At the LAK on r2SCAN geometries level, an O atom (bonded to 1 In, 1 Ga and 1 Zn at 1.83 to 2.05 Å) in underdense amorphous InGaZnO4 of density 5.24 g/cm³ (pristine, quenched model 8) (remark: such values missed their lab check; a learned potential made the glass) shows a nuclear quadrupole coupling constant C_Q of ¹⁷O of 4.37 MHz.
At the HSE06 on r2SCAN geometries level, an O atom (bonded to 2 In and 2 Ga; 3.09 Å from the defect) at an O vacancy holding one H (charge -1; as H on metal; the missing O was bonded to 2 Ga and 1 Zn; nearest metals In at 1.8 Å, Zn at 2.1 Å, Ga at 2.7 Å, In at 3.0 Å and Ga at 3.1 Å) in amorphous indium gallium zinc oxide with an atomic ratio of In:Ga:Zn = 1:1:2 (remark: such values missed their lab check; a learned potential made the glass; it may ionize in a larger cell; metals trap two of the electrons, and in HSE06 such forms are almost never as stable as charge +1) shows a nuclear quadrupole coupling constant C_Q of ¹⁷O of 1.65 MHz.
According to r2SCAN with semicore states, an O atom (bonded to 2 Ga and 1 Zn at 1.84 to 1.90 Å) in amorphous Ga-Zn-O with Ga:Zn = 2:1 (pristine, quenched model 2) (remark: such values missed their lab check; a learned potential made the glass) has a nuclear quadrupole coupling constant C_Q of ¹⁷O of 5.33 MHz.
According to LAK on r2SCAN geometries, an O atom (bonded to 3 In; to 4 In without the defect; 2.87 Å from the defect) at interstitial H (charge -1; as a hydroxyl; nearest metals In at 2.6 Å, In at 2.7 Å, In at 2.8 Å, In at 2.9 Å and In at 3.1 Å) in amorphous In-Ga-O with In:Ga = 3:1 (remark: such values missed their lab check; a learned potential made the glass; it may ionize in a larger cell; metals trap two of the electrons, and in HSE06 such forms are almost never as stable as charge +1) has a nuclear quadrupole coupling constant C_Q of ¹⁷O of 4.39 MHz.
At the LAK on r2SCAN geometries level, an O atom (bonded to 4 In at 2.11 to 2.21 Å) (the lower in coupling of 2 such) in amorphous In2O3 (defect-free, quenched sample 2) (remark: such values missed their lab check; a learned potential made the glass; the sign means little, as η is near 1) shows a nuclear quadrupole coupling constant C_Q of ¹⁷O of -1.26 MHz.
At the r2SCAN with semicore states level, an O atom (bonded to 1 In, 1 Ga and 1 Zn at 1.86 to 2.16 Å) in amorphous indium gallium zinc oxide with an atomic ratio of In:Ga:Zn = 3:2:1 (pristine, quenched model 1) (remark: such values missed their lab check; a learned potential made the glass; the sign means little, as η is near 1) shows a nuclear quadrupole coupling constant C_Q of ¹⁷O of 3.44 MHz.